With r2SCAN with HSE06 band edges, we obtain for Al-site Er in Al3InP4 (space group P-43m) (ordered alloy, under the most favorable growth conditions for the defect, Δμ_Er = -2.9 eV and Δμ_Al = -0.74 eV relative to the elemental phases) (remark: the guest's 4f shell is frozen; not checked against measurements) a formation energy with Fermi level at valence band top (charge 0) of 1.86 eV and a formation energy with Fermi level in mid gap of 1.86 eV.
Calculations on La-site Pt in A-La2O3 (under the most favourable growth conditions for the dopant, Δμ_Pt = -0.49 eV and Δμ_La = -7.53 eV relative to the elemental phases) with r2SCAN with HSE06 band edges (remark: not checked against measurements) yield a formation energy with Fermi level at valence band top (charge +5) of -3.17 eV, a formation energy with Fermi level at valence band top (charge +4) of -2.62 eV, a formation energy with Fermi level at valence band top (charge +3) of -1.75 eV, a formation energy with Fermi level at valence band top (charge +2) of -1.07 eV, a formation energy with Fermi level at valence band top (charge +1) of -0.04 eV and a formation energy with Fermi level at valence band top (charge 0) of 1.87 eV.
Calculations on Rh on Mg's site in MgAl2O4 spinel (space group Fd-3m) (in the growth that favours it most, with chemical potentials relative to the elements of 0 eV for Rh and -4.68 eV for Mg) with r2SCAN with HSE06 band edges (remark: an unsure finite-size correction; not checked against measurements) yield a formation energy with Fermi level at valence band top (charge +3) of -2.68 eV and a formation energy with Fermi level at valence band top (charge -3) of 21.16 eV.
Calculations on Sb-site N in Al8SbAs7 (space group F-43m) (ordered alloy, under the most favorable growth conditions for the defect, Δμ_N = -2.71 eV and Δμ_Sb = 0 eV relative to the elemental phases) with r2SCAN with HSE06 band edges (remark: the defect may not keep this charge in a larger cell; not checked against measurements) yield a formation energy with Fermi level at valence band top (charge -1) of 3.94 eV.
With r2SCAN with HSE06 band edges, we obtain for Zn-site Cr in ZnMgO2 (space group Pmc21) (ordered alloy, under the most favorable growth conditions for the defect, Δμ_Cr = -1.46 eV and Δμ_Zn = 0 eV relative to the elemental phases) (remark: the host itself is unstable; the chemical potentials are unsure; the defect may not keep this charge in a larger cell; not checked against measurements) a formation energy with Fermi level at valence band top (charge -1) of 7.08 eV.
Calculations on O-site Se in Dy2O3 (space group Ia-3) (under the most favourable growth conditions for the dopant, Δμ_Se = 0 eV and Δμ_O = -2.11 eV relative to the elemental phases) with r2SCAN with HSE06 band edges (remark: an unsure finite-size correction; the guest's 4f shell is frozen; not checked against measurements) yield a formation energy with Fermi level at valence band top (charge +6) of -4.37 eV, a formation energy with Fermi level at valence band top (charge +5) of -3.55 eV and a formation energy with Fermi level at valence band top (charge +4) of -3.38 eV.
Calculations on interstitial Pd in GeAsSe (space group Pnna) (in the growth that favours it most, with chemical potentials relative to the elements of -0.86 eV for Pd) with r2SCAN+rVV10 with HSE06 band edges (remark: a lower state may be missing; not checked against measurements) yield a formation energy with Fermi level at valence band top (charge +2) of 0.16 eV, a formation energy with Fermi level at valence band top (charge +1) of 0.61 eV, a formation energy with Fermi level at valence band top (charge 0) of 1.35 eV and a formation energy with Fermi level in mid gap of 1.35 eV.
With r2SCAN with HSE06 band edges, we obtain for Y on Al's site in luzonite Ga3AlAs4 (space group P-43m) (an ordered alloy, in the growth that favours it most, with chemical potentials relative to the elements of -2.73 eV for Y and -0.34 eV for Al) (remark: the defect may not keep this charge in a larger cell; not checked against measurements) a formation energy with Fermi level at valence band top (charge +1) of 2.88 eV and a formation energy with Fermi level at valence band top (charge -1) of 4.67 eV.